Calculated properties

We ran r2SCAN on HSE06 geometries on a Li_{Ga} center in GaN (charge 0, spin 1, about Cs symmetry, nucleus: Ga with 4 N at 1.89 to 1.97 Å, 3.86 Å from the atom with the most spin, mean of 2 alike) and found that its quadrupole coupling eQVzz/h of ⁶⁹Ga is -17.0 MHz and its net spin on the atom (in its Voronoi cell) is -0.002 electrons.
When a N_{O} center in beta-Ga₂O₃ (charge +2, spin 1/2, on the O site with 3 Ga at a mean 1.91 Å, about C1 symmetry, nucleus: Ga with 3 O at 1.81 to 1.84 Å and 1 N at 1.95 Å, 1.95 Å from the atom with the most spin) is calculated with HSE06, the quadrupole coupling eQVzz/h of ⁶⁹Ga is 19.9 MHz, the field-gradient asymmetry η is 0.85, the net spin on the atom (in its Voronoi cell) is 0.000 electrons, the net s spin on the atom (in its PAW sphere) is -0.005 electrons, the net p spin on the atom (in its PAW sphere) is -0.006 electrons and the net d spin on the atom (in its PAW sphere) is 0.007 electrons.